According to DFT (PBE), GeSb2Se2Te2 in I-4m2 has a formation energy of -0.1 eV atom⁻¹.

According to r2SCAN meta-GGA, Sc5In2N7 in C2/m (C2/m order with 48% unlike pairs) has a formation energy of -1.5 eV atom⁻¹.

At the DFT (PBEsol) level, SbNbO4 in P2_1/c shows a formation energy of -2.1 eV atom⁻¹.

According to SevenNet-l3i5 (machine-learned potential), CdMn2ZnTe4 in R3m has a formation energy of -0.3 eV atom⁻¹.

According to SevenNet-l3i5 (machine-learned potential), ordered SnHf0.5Ti0.5O3 in Amm2 has a formation energy of -2.4 eV atom⁻¹.

At the rev-vdW-DF2 level, B2NSb in C2/m shows a formation energy of 0.1 eV atom⁻¹.

According to PET-OMat-S (machine-learned potential), AgInSe2 in P4/mmm has a formation energy of -0.3 eV atom⁻¹. As measured, AgInSe2 (I-42d) has a formation enthalpy of -241.8 kJ/mol.

According to r2SCAN meta-GGA, Ti4TaCN4 in Imm2 (remark: doubtful: it includes the strain energy of another functional's geometry) has a formation energy of -1.6 eV atom⁻¹.

According to DFT-LDA, AgSn in P3m1 has a formation energy of 0.1 eV atom⁻¹.

According to DFT (PBE), TaNiSi in Pnma has a formation energy of -0.7 eV atom⁻¹.

According to SevenNet-0 (machine-learned potential), Li2NbSbO6 in R3 has a formation energy of -2.1 eV atom⁻¹.

According to PET-OMat-S (machine-learned potential), NaAgH2S2 in Pccm has a formation energy of -0.4 eV atom⁻¹.

According to DFT-LDA, GaAlO3 in R32 (remark: doubtful: it includes the strain energy of another functional's geometry) has a formation energy of -2.7 eV atom⁻¹.

According to r2SCAN+D3(BJ), ordered In0.25Al0.75P0.5As0.5 in P3m1 has a formation energy of -0.6 eV atom⁻¹.

At the DFT (PBE) level, Zr5C2N3 in R-3m shows a formation energy of -1.5 eV atom⁻¹.

At the r2SCAN meta-GGA level, PbGe2Se3 in Immm shows a formation energy of -0.3 eV atom⁻¹.